With revPBE, we obtain for Hg_B in AlGaBAs3 in C2221 (1 out of 4) (remark: doubtful: it includes the strain energy of another functional's geometry) a substitution energy of 0.2 eV. With PBE, we obtain for neutral N_C in Zr3CN2 in P-3m1 (calculated in a cell of 24 atoms) an average outward breathing displacement of the defect's nearest neighbours of 0.011 Å and a maximum atomic displacement in the host lattice of 0.023 Å. Calculations on rock salt NaCl with PBEsol yield a unit-cell parameter a of 5.594 Å, a ρ of 2.218 g/cm³, an average nearest-neighbor distance of 2.797 Å and an average nearest-neighbor distance around Cl (CN = 6) of 2.797 Å. As measured, it has a = 5.64 Å (cubic) and a density of 2.16 g/cm³ (face-centred cubic). Calculations on the (0001) surface of HfZr3 in P63/mmc (7.6 Å film) with PBE yield a DOS within ~0.2 eV of EF of 1.672 states/eV per atom.